First-principles data

rev-vdW-DF2 + harmonic transition-state theory run on inward B transport at the C54-TiSi₂(131) surface terminated by both Si and Ti, axes a < b < c, 1.4 B atoms/nm², from its most stable site up to 2.15 Å deep to that 2.15 to 4.3 Å deep (remark: not checked against measurements; the saddle leads to a state with a displaced host atom) finished: log10 of the rate constant in s⁻¹ (200 °C) = 0.3, log10 of the rate constant in s⁻¹ (300 °C) = 2.5, log10 of the rate constant in s⁻¹ (400 °C) = 4.1
r2SCAN+rVV10 run on a (111) superlattice of perovskite SrZrO3 and BaZrO3, 3 and 1 cation planes in turn, stress-free, space group P21 (remark: not checked against measurements) finished: effective coordination number of Ba = 10.2, largest displacement of Ba from its ideal site = 0.06 Å, mean bond length of Zr = 2.098 Å, shortest bond of Zr = 2.086 Å, effective coordination number of Zr = 6, largest displacement of Zr from its ideal site = 0.04 Å
rev-vdW-DF2 run on Si(001)-(2×1):H surface (termination intact outside the sites involved), band of the Ge-H stretch of GeH bonded to three Si (one mode per cell) at the reacting site before the step Br* + H* → HBr(g) (at neighbouring atoms of two dimers in one row (Ge-Br and Ge-H)), 2.4 nm² surface cell finished: mean length of the stretching bonds = 1.550 Å
optB88-vdW//rev-vdW-DF2 run on elementary step SiH₂Cl₂* → SiHCl₂* + H* on NbSi₂(101̄2) (Si termination) with N(CH₃)₂ pre-adsorbed at 3.9 per nm², supercell area of 1.53 nm² (remark: the same calculation in rev-vdW-DF2 missed its lab check on clean surfaces' barriers; the surface itself rearranges; the layer rearranges into a higher form than its reference, and a lower one may exist; getting through the layer probably has a higher barrier) finished: reverse activation barrier from the separately adsorbed products = 0.36 eV, energy of the transition state relative to the gas-phase reactant = -0.16 eV
TASK run on N-on-O substitutional defect near the amorphous HfO₂/amorphous In₃GaZn₂O₈ heterointerface, at a depth of 0.5 Å in amorphous In₃GaZn₂O₈ from interface 1, with 1 Ga, 1 Hf and 1 Zn nearest neighbors (remark: one site in one model; includes a wider rearrangement of the stack; not converged with the cell's size; the same calculation in HSE06 missed its lab check) finished: effective correlation energy U (charge +2) = -0.82 eV, effective correlation energy U (charge +1) = -0.73 eV
PBEsol run on β-Si₃N₄ [#176], Si-site P (PSi), q = -3, off-site relaxation to a geometry resembling P_i + neighboring vacancy finished: on-site force constant of P (softest direction) = 9.7 eV/Å², on-site force constant of P (intermediate direction) = 17.0 eV/Å², on-site force constant of P (stiffest direction) = 25.7 eV/Å²
r2SCAN ΔSCF run on amorphous Al2O3 between TaN(001) electrodes, O atom (bonded to 3 Al at 1.74 to 1.79 Å; 4.7 Å into the amorphous Al2O3 from the electrode's outer plane) in a stack (remark: atoms' shifts narrowly missed their lab check; one small model of the interface; the stack has a lower, rebuilt form; the oxide's binding energies are probably too high) finished: core-level O 1s binding energy (from the Fermi level, calibrated to one measured line) = 533.07 eV
r2SCAN run on Ti₂N [#136], vacancy-mediated Sb diffusion, Ti-site species + V_Ti pair, chemical-potential range cut off by elemental precipitation or spontaneous vacancies, stability against other compounds not imposed (remark: this method missed its lab check; may not be converged with the cell's size; diffusion in real samples may be far faster) finished: activation energy of diffusion with equilibrium vacancies (Ti-rich) = 4.20 eV, activation energy of diffusion with equilibrium vacancies (N-rich) = 2.00 eV